Simulation summary

| compound | system | functional | remark | result |
|---|---|---|---|---|
| bare m-HfO₂(001) surface | F atom (bonded to W, and to Hf of the surface; F-W 2.15 Å, F-surface Hf 2.13 Å) of intact adsorbed WF6, surface concentration Γ = 0.95 nm⁻² | PBEsol ΔSCF on r²SCAN+rVV10 geometries | its lab check passed, but had no case like this; the surface is metastable, as it has a lower form; at best metastable, as a reacted form is lower; a bond of the surface opens | core-level F 1s binding energy (from the vacuum level of the adsorbate-free surface, calibrated to one measured line) 691.17 eV |
| β-Si₃N₄(0001) carrying 6.0 F nm⁻² and 6.0 NH nm⁻² | surface F atom (bonded to Si, and to Al of the adsorbate; level with the adsorbate-free surface's top heavy atom) beside intact adsorbed AlEt3, surface concentration Γ = 0.67 nm⁻² | PBEsol ΔSCF on r²SCAN+rVV10 geometries | its lab check passed, but had no case like this; at best metastable, as a reacted form is lower | core-level F 1s binding energy (from the vacuum level of the adsorbate-free surface, calibrated to one measured line) 692.37 eV |
| pristine (0001) facet of hexagonal-phase La₂O₃ | F atom (in F5Mo; bonded to Mo; one of 2 alike) of reacted MoF6 (split into F5MoO (with O from the slab, on La) and F (on La)), surface concentration Γ = 0.83 nm⁻² | PBEsol ΔSCF on r²SCAN+rVV10 geometries | its lab check passed, but had no case like this; other products may be lower; a little less sure, as it converged slowly | core-level F 1s binding energy (from the vacuum level of the adsorbate-free surface, calibrated to one measured line) 690.31 eV |
| adsorbate-free Ta (110) facet | F atom (in C4F2; bonded to C; F-C 1.35 Å) of reacted hexafluorobutadiene (split into 4 × F (on Ta) and C4F2 (on Ta)), surface concentration Γ = 0.81 nm⁻² | r²SCAN ΔSCF on r²SCAN+rVV10 geometries | its lab check passed, but had no case like this; other products may be lower | core-level F 1s binding energy (from the Fermi level, calibrated to one measured line) 685.89 eV |
| clean (100) surface of TiN | F atom (bonded to Ti of the surface; one of 3 alike) of reacted SF4 (split into FS (on Ti) and 3 × F (on Ti)), surface concentration Γ = 0.86 nm⁻² | RPBE ΔSCF on r²SCAN+rVV10 geometries | its lab check passed, but had no case like this; other products may be lower | core-level F 1s binding energy (from the Fermi level, calibrated to one measured line) 683.81 eV |
| bare cubic TaN(100), distorted | F atom (bonded to B) of intact adsorbed BF3, coverage 0.65 per nm² | PBEsol ΔSCF on r²SCAN+rVV10 geometries | its lab check passed, but had no case like this; the thin slab distorts; the surface is metastable, as it has a lower form; the slab is probably too thin, so it may be 0.4 eV off | core-level F 1s binding energy (from the Fermi level, calibrated to one measured line) 687.05 eV |
| GaN(10-10), with one F on each top Ga and one H on each top N | surface F atom (bonded to Si of the adsorbate; accepting an H bond from N; 0.7 Å above the adsorbate-free surface's top heavy atom) beside reacted SiMe3Cl (split into C3H9FSi (with F from the slab, with no bond to the surface) and Cl (on Ga)), surface concentration Γ = 1.01 nm⁻² | PBEsol ΔSCF on r²SCAN+rVV10 geometries | its lab check passed, but had no case like this; other products may be lower | core-level F 1s binding energy (from the vacuum level of the adsorbate-free surface, calibrated to one measured line) 691.67 eV |
| hydroxylated MgO(111) substrate with 13.1 × 10¹⁴ bridging OH groups/cm² | F atom (bonded to C; accepting an H bond from O; one of 2 alike) of intact adsorbed CF2, surface concentration Γ = 1.09 nm⁻² | PBEsol ΔSCF on r²SCAN+rVV10 geometries | its lab check passed, but had no case like this; at best metastable, as a reacted form is lower | core-level F 1s binding energy (from the vacuum level of the adsorbate-free surface, calibrated to one measured line) 689.00 eV |
| AlN(0001), with three F for every four top Al atoms | surface F atom (bonded to Al, and to Zn of the adsorbate; 0.1 Å below the adsorbate-free surface's top heavy atom; one of 3 alike) beside reacted ZnEt2 (split into C2H5Zn (on F) and C2H5 (on Al)), coverage 1.00 per nm² | HSE06 ΔSCF on r²SCAN+rVV10 geometries | its lab check passed, but had no case like this; the slab has an unscreened polarization field; the slab's own field lowers the top's lines by roughly 0.55 eV against the substrate's; other products may be lower | core-level F 1s binding energy (from the vacuum level of the adsorbate-free surface, calibrated to one measured line) 691.37 eV |
| bare non-crystalline Al₂O₃ | F atom (bonded to Al of the surface) of reacted CF2 (split into CF (on Al and O) and F (on Al)), surface concentration Γ = 0.90 nm⁻² | PBEsol ΔSCF on r²SCAN+rVV10 geometries | its lab check passed, but had no case like this; one small patch, and a learned potential made the glass; other products may be lower | core-level F 1s binding energy (from the vacuum level of the adsorbate-free surface, calibrated to one measured line) 690.22 eV |
| rutile SnO₂(110) hydroxylated to 4.7 terminal OH and 4.7 bridging OH per nm² | F atom (in F5W; bonded to W; accepting an H bond from O; one of 4 alike) of the adsorbed product of the step O-H* + WF6 → O-WF5* + HF, surface concentration Γ = 0.78 nm⁻² | PBEsol ΔSCF on r²SCAN+rVV10 geometries | its lab check passed, but had no case like this; the product may have lower forms | core-level F 1s binding energy (from the vacuum level of the adsorbate-free surface, calibrated to one measured line) 690.88 eV |
| adsorbate-free W (110) facet | F atom (bonded to 2 W of the surface; one of 3 alike) of the adsorbed product of the step WF4* → WF3* + F* (earlier: WF6 dissociates at its bond to F, then the fragment gives F to the face), surface concentration Γ = 0.88 nm⁻² | RPBE ΔSCF on r²SCAN+rVV10 geometries | its lab check passed, but had no case like this; the product may have lower forms | core-level F 1s binding energy (from the Fermi level, calibrated to one measured line) 684.42 eV |
| orthorhombic Hf0.5Zr0.5O2(100) on amorphous SiO2 | added F atom (bonded to 1 Zr at 2.07 Å and 1 Hf at 2.17 Å with an angle of 123°; 0.7 Å into the orthorhombic Hf0.5Zr0.5O2 from the interface) at an O vacancy with added F (charge +1; 0.7 Å into the orthorhombic Hf0.5Zr0.5O2 from the interface) in a stack | r²SCAN ΔSCF on HSE06 geometries | atoms' shifts narrowly missed their lab check; one small model of the interface; the alloy is an ordered stand-in | core-level F 1s binding energy (from the valence band maximum of orthorhombic Hf0.5Zr0.5O2, calibrated to one measured line) 683.49 eV |
| pristine bixbyite-type In₂O₃(111) | F atom (bonded to Mo, and to In of the surface; one of 2 alike) of intact adsorbed MoF6, surface concentration Γ = 0.56 nm⁻² | r²SCAN ΔSCF on r²SCAN+rVV10 geometries | its lab check passed, but had no case like this; partly dissociated, with a bond stretched by over 18%; at best metastable, as a reacted form is lower; a bond of the surface opens | core-level F 1s binding energy (from the vacuum level of the adsorbate-free surface, calibrated to one measured line) 689.08 eV |
| adsorbate-free Mo (110) facet | F atom (bonded to Si, and to Mo of the surface) of intact adsorbed SiF2, surface concentration Γ = 0.89 nm⁻² | PBEsol ΔSCF on r²SCAN+rVV10 geometries | its lab check passed, but had no case like this | core-level F 1s binding energy (from the Fermi level, calibrated to one measured line) 685.28 eV |
| fluorine-passivated Si(100)-2×1 surface with a single F on every dimer atom | surface F atom (bonded to Si, and to Zr of the adsorbate; level with the adsorbate-free surface's top heavy atom) beside reacted ZrCp(NMe2)3 (split into C9H17FN2Zr (with F from the slab, on F) and C2H6N (on Si)), surface concentration Γ = 0.85 nm⁻² | r²SCAN ΔSCF on r²SCAN+rVV10 geometries | its lab check passed, but had no case like this; other products may be lower | core-level F 1s binding energy (from the vacuum level of the adsorbate-free surface, calibrated to one measured line) 691.99 eV |
| ZnO(101̄0) (wurtzite, clean surface) | F atom (in F4W; bonded to W; one of 3 alike) of the adsorbed product of the step WF5* → WF4* + F* (earlier: WF6 dissociates at its bond to F), surface concentration Γ = 0.75 nm⁻² | HSE06 ΔSCF on r²SCAN+rVV10 geometries | its lab check passed, but had no case like this; the product may have lower forms; less sure, as electrons probably drifted into a level that the hole pulls down | core-level F 1s binding energy (from the vacuum level of the adsorbate-free surface, calibrated to one measured line) 690.63 eV |
| bare non-crystalline InGaZnO₄ | F atom (in a molecule with no bond to the surface; bonded to C; one of 8 alike) of intact adsorbed octafluorocyclobutane, surface concentration Γ = 0.86 nm⁻² | HSE06 ΔSCF on r²SCAN+rVV10 geometries | its lab check passed, but had no case like this; one small patch, and a learned potential made the glass | core-level F 1s binding energy (from the vacuum level of the adsorbate-free surface, calibrated to one measured line) 694.04 eV |
| (101) surface of α-cristobalite SiO₂ bearing 2.4 trimethylsiloxy and 2.4 OH groups per square nanometer | F atom (in F3S; bonded to S; F-S 1.59 Å) of reacted SF4 (split into CH3F3S (with CH3 from the slab, with no bond to the surface) and F (on Si)), surface concentration Γ = 0.61 nm⁻² | PBEsol ΔSCF on r²SCAN+rVV10 geometries | its lab check passed, but had no case like this; one of several forms of this termination; other products may be lower | core-level F 1s binding energy (from the vacuum level of the adsorbate-free surface, calibrated to one measured line) 692.29 eV |
| bare β-Ga2O3(010) | F atom (in C4F5; bonded to C; F-C 1.39 Å; one of 4 alike) of reacted hexafluorobutadiene (split into F (on Ga) and C4F5 (on Ga and O)), coverage 0.73 per nm² | HSE06 ΔSCF on r²SCAN+rVV10 geometries | its lab check passed, but had no case like this; the surface is metastable, as it has a lower form; other products may be lower | core-level F 1s binding energy (from the vacuum level of the adsorbate-free surface, calibrated to one measured line) 691.77 eV |
| clean NiSi(010) slab (Miller indices referred to the Pnma cell with b shortest) | F atom (in F2S; bonded to S; F-S 1.62 Å) of reacted SF4 (split into F2S (on Ni) and 2 × F (on Si)), surface concentration Γ = 0.89 nm⁻² | PBEsol ΔSCF on r²SCAN+rVV10 geometries | its lab check passed, but had no case like this; the thin slab distorts; the surface is metastable, as it has a lower form; other products may be lower | core-level F 1s binding energy (from the Fermi level, calibrated to one measured line) 685.23 eV |
| SiO₂ on the polar planes of Al₀.₂₅Ga₀.₇₅N | added F atom (bonded to 1 Al at 1.67 Å; 0.8 Å into the amorphous SiO2 from the interface at the metal face (0001) of Al0.25Ga0.75N) at a Ga dangling bond (backed by three N) with added F (charge 0; at the interface at the metal face (0001) of Al0.25Ga0.75N) in a stack | r²SCAN ΔSCF on HSE06 geometries | atoms' shifts narrowly missed their lab check; one small model of the interface; the passivant doesn't stay bonded at the defect; the defect has rebonded away from its first site | core-level F 1s binding energy (from the valence band maximum of Al0.25Ga0.75N, calibrated to one measured line) 682.50 eV |
| clean (110) surface of GaAs | F atom (in F3S, which has no bond to the surface; bonded to S; F-S 1.57 Å; one of 2 alike) of reacted SF6 (split into F3S (with no bond to the surface) and 3 × F (on Ga)), surface concentration Γ = 0.74 nm⁻² | HSE06 ΔSCF on r²SCAN+rVV10 geometries | its lab check passed, but had no case like this; other products may be lower; less sure, as electrons probably drifted into a level that the hole pulls down | core-level F 1s binding energy (from the vacuum level of the adsorbate-free surface, calibrated to one measured line) 693.17 eV |
| Si₄O₅N₂/Si(001) interface | added F atom (bonded to 1 Si at 1.60 Å; 0.3 Å into the amorphous Si4O5N2 from the interface) at a Si dangling bond (backed by three Si, a model of the Pb1 centre) with added F (charge 0; 0.4 Å into the Si from the interface) in a stack | HSE06 ΔSCF | atoms' shifts narrowly missed their lab check; one small model of the interface | core-level F 1s binding energy (from the valence band maximum of Si, calibrated to one measured line) 684.75 eV |